First-principles data

formula; space group; case; experiment; theory; remark; result
tetragonal Hg2Zn5Te7; No. 119; -; -; DFT-PBEsol; -; "lattice constant a 4.370 Å; lattice constant c 43.53 Å; density 6.477 g/cm³; mean distance to the nearest neighbour 2.670 Å"
Ru2CoAgAl6; Amm2; at 10 GPa; -; DFT-HSE06; -; density of states within about 0.2 eV of the Fermi level 0.258 states/eV per atom
cubic Cs2NaIrO6; No. 225; -; -; DFT (LDA); -; calculated smallest direct gap 0.505 eV
orthorhombic Sr2Ga2Bi; No. 65; -; -; DFT-PBEsol; -; volume 28.4 Å³ per atom
tetragonal Y4O3; No. 139; -; -; DFT-PBEsol; -; density of states within about 0.2 eV of the Fermi level 0.622 states/eV per atom
hexagonal iridium monosilicide; No. 194; -; -; DFT-r2SCAN; -; bulk modulus 233 GPa
orthorhombic manganese ditelluride; No. 64; biaxial ε_∥ = +1.6%, (001) plane; -; v2-sregTM; -; net moment 1.02 μB per atom
cubic LaOH; No. 216; -; -; PBEsol+D3(BJ); -; mean electron mass 0.87 electron masses
hexagonal Mn4ZnGaC2; No. 187; -; -; DFT (LDA); doubtful: it includes the strain energy of another functional's geometry; energy of formation -0.03 eV per atom
trigonal cobalt chloride; No. 164; -; CoCl2 (rhombohedral, R-3m): ordered moment = 3.1 μB (for Co, neutron diffraction); MS2; -; largest spin moment on one atom 2.544 μB
triclinic C26H26I2N2S3; No. 2; -; -; rVV10; -; "density 1.860 g/cm³; mean distance to the nearest neighbour 1.219 Å; lattice constant a 8.614 Å; lattice constant b 12.99 Å; lattice constant c 13.23 Å; mean distance from the I site to its first shell of neighbours 2.098 Å"
Zn3TlFeO6; R3m; -; -; DFT-r2SCAN; -; net moment 0.45 μB per atom